Calculated properties

Crystal & Space group & Method & Remark & Result \\
\hline
Dy2NpN4 & Pbam, #55 & r²SCAN & 4f levels left out & calculated energy band gap 1.0 eV \\
Bi7O6F9 & Aem2, #39 & r²SCAN & - & calculated energy band gap 3.5 eV \\
Rb2ErTmSe4 & P2/m, #10 & r²SCAN+rVV10 & - & electron density-of-states effective mass 1.2 m_0; conduction band effective density of states Nc at 300 K 3.5e+19 per cm³; energy difference between the first and second conduction bands 0.00 eV; hole effective mass 0.69 m_0; hole DOS effective mass 1.4 m_0; valence band effective density of states Nv at 300 K 4.2e+19 per cm³ \\
CaScGa & P4/nmm, #129 & r²SCAN & - & ε2^inter(0.5 eV) 16; ε2^inter(0.75 eV) 20; ε2^inter(1 eV) 27; ε2^inter(1.25 eV) 26; ε2^inter(1.5 eV) 13; ε2^inter(2 eV) 13 \\